First-principles data

| Formula | Symmetry | Case | Method | Remark | Highest zone-center phonon [cm⁻¹] |
|---|---|---|---|---|---|
| Zr<sub>2</sub>CO | P4/mmm | - | MACE-MPA-0 (machine-learned potential) | without LO-TO splitting | 395 |
| MgY<sub>3</sub>O | Pm-3m | - | DFT-r2SCAN | without LO-TO splitting | 355 |
| InP2O4Br | P4/mmm | - | DFT-PBEsol | without LO-TO splitting | 589 |
| gurimite (Ba<sub>3</sub>V<sub>2</sub>O<sub>8</sub>) | - | under uniaxial strain of -1.5% in the [1-100] direction | DFT-r2SCAN | without LO-TO splitting | 872 |
| CdZn2In2O6 | R3m | - | DFT-HSE06 | without LO-TO splitting | 672 |
| K<sub>2</sub>YRuO<sub>6</sub> | Fm-3m | - | PET-OMAD-S (machine-learned potential) | without LO-TO splitting | 807 |
| BaMg<sub>2</sub>Cu<sub>2</sub> | I4/mmm | - | PET-OMat-S (machine-learned potential) | without LO-TO splitting | 229 |
| InAl3P3As | Pmm2 | -0.75% biaxial strain in the (001) plane | DFT-r2SCAN | without LO-TO splitting | 455 |
| Cu<sub>2</sub>InAlS<sub>4</sub> | I-42m | under uniaxial strain of -4.5% in the [001] direction | DFT-HSE06 | without LO-TO splitting | 450 |
| SrCuSn | P4/nmm | - | DFT-PBEsol | without LO-TO splitting | 170 |
| CaSc<sub>2</sub>Ir<sub>3</sub> | P4/mmm | - | SOGGA | without LO-TO splitting | 327 |
| chalcopyrite CuBS<sub>2</sub> | - | under uniaxial strain of +1.5% in the [001] direction | DFT-PBEsol | without LO-TO splitting | 651 |